SnCdAg₂Te₄(101) (I4̄, #82); r²SCAN+rVV10; surface formation energy 0.4 J m⁻²
Sr3Ta4O12 (Im-3m), (411) surface; r2SCAN meta-GGA; surface formation energy 1.4 J m⁻²